{"formula": "a C vacancy near the interface of SiO2 on the polar faces of 4H-SiC (model 3)", "case": "0.7 Å into the 4H-SiC from interface 2, the C face, (000-1), of 4H-SiC against SiO2, at a site bonded to 4 Si", "xc": "HISS", "remark": "one site in one model; a metastable level in HSE06; the same calculation in HSE06 missed its lab check", "Et − Ev (-1/-2), 4H-SiC [eV]": 3.42}